Calculated properties

ferroelectric orthorhombic HfO2, tantalum dopant on a hafnium site, charge -1, spin 1, about C1 symmetry, nucleus: Hf with 7 O at 2.05 to 2.23 Å, 3.42 Å from the atom with the most spin, mean of 2 alike by DFT-HSE06 (remark: hardly checked against measurements for such a metal; the electron may be partly the host's own; the isotropic part lacks core polarization) => smallest-magnitude principal value of the ¹⁷⁷Hf hyperfine tensor 7.56 MHz, ¹⁷⁷Hf A-tensor eigenvalue of intermediate magnitude 8.10 MHz, largest-magnitude principal value of the ¹⁷⁷Hf hyperfine tensor 8.42 MHz
ordered Hf0.5Zr0.5O2 (space group Pc), yttrium dopant on a zirconium site, polar orthorhombic phase, Hf and Zr in alternate (001) planes, charge 0, spin 1/2, about C1 symmetry, nucleus: Hf with 7 O at 2.05 to 2.21 Å, 2.16 Å from the atom with the most spin by DFT-HSE06 (remark: a lower, rearranged state exists; the isotropic part lacks core polarization) => smallest-magnitude principal value of the ¹⁷⁷Hf hyperfine tensor -19.3 MHz, ¹⁷⁷Hf A-tensor eigenvalue of intermediate magnitude -20.7 MHz, largest-magnitude principal value of the ¹⁷⁷Hf hyperfine tensor -22.0 MHz
hafnon (HfSiO4), copper dopant on a hafnium site, charge 0, spin 3/2, about Cs symmetry, nucleus: Hf with 8 O at 2.08 to 2.27 Å, 3.85 Å from the atom with the most spin by DFT-HSE06 (remark: hardly checked against measurements for such a metal; a lower, rearranged state exists; the ground state is unsure; the isotropic part lacks core polarization) => smallest-magnitude principal value of the ¹⁷⁷Hf hyperfine tensor -5.45 MHz, ¹⁷⁷Hf A-tensor eigenvalue of intermediate magnitude -5.76 MHz, largest-magnitude principal value of the ¹⁷⁷Hf hyperfine tensor -6.10 MHz